{"formula": "monolayer MoSe2 on NbSe2", "xc": "r2SCAN+rVV10 with HSE06 band edges", "remark": "this method failed a lab check: a barrier's change between two contacts, against spectra", "electron barrier [eV]": 1.645, "hole barrier [eV]": 0.16}